Computed values

vitreous WO3, one He atom, most stable site in a single supercell, center 3.01 Å from the nearest unperturbed host atom, shortest guest–host distance d(He–O) = 3.02 Å, static | r2SCAN+rVV10 (remark: a learned potential made the glass; its cells are open ones, with large voids) | Bader atomic charge Q(He) 0.00 e | max. atomic displ. (host atoms) 0.01 Å | strain energy of the glass network 0.00 eV
excess helium atom in a-Ti35Al15N50, in one cell, at the most stable site, with nearby atoms Al 2.43, Al 2.53, N 2.63, Ti 2.70, N 2.72, Al 2.73, N 2.75, Ti 3.40 Å away | r2SCAN (remark: a most stable site has a host atom moved to another place, and a lower one may have been missed; a learned potential made the glass) | AIM charge of He -0.06 e | rough estimate of the partial volume of helium 1.4 Å3 | maximum host-atom displacement (N atom) 2.88 Å
Al3Ru2 (space group I4/mmm), He diffusing interstitially, at the top of the highest barrier on the 3D diffusion pathway, 2 Ru and 2 Al neighboring He | r2SCAN | partial charge on helium from Bader analysis -0.20 e | V_Bader(He) 3.7 Å3
Mo3Al (space group Pm-3n), interstitial He, another low site, He next to 3 Mo and 1 Al, 1.68 Å from the nearest ideal Al site | r2SCAN | partial charge on helium from Bader analysis -0.21 e | V_Bader(He) 3.7 Å3
Si2W (space group I4/mmm), He diffusing interstitially, at the highest-energy saddle point for 3D diffusion, He coordinated by 1 W | r2SCAN | partial charge on helium from Bader analysis -0.17 e | V_Bader(He) 3.1 Å3
Pd (space group Fm-3m), He interstitial (He_i), ground-state configuration, He adjacent to 6 Pd | r2SCAN (remark: run without spin, though r2SCAN would give the crystal moments) | partial charge on helium from Bader analysis -0.09 e | V_Bader(He) 3.5 Å3
AlCTi2 (space group P6_3/mmc), He diffusing interstitially, highest saddle point for diffusion in the (001) plane, He coordinated by 1 Ti and 2 Al | r2SCAN | partial charge on helium from Bader analysis -0.19 e | V_Bader(He) 5.1 Å3